{"compound": "NbVGe₂Sb₂", "space_group": "No. 99", "method": "GGA-PBEsol", "electronic DOS in a window of about ±0.4 eV centered on the Fermi energy [states/eV per atom]": 0.341}
{"compound": "WRu6Al5", "space_group": "Cmmm", "method": "r²SCAN", "electronic DOS in a window of about ±0.4 eV centered on the Fermi energy [states/eV per atom]": 0.508}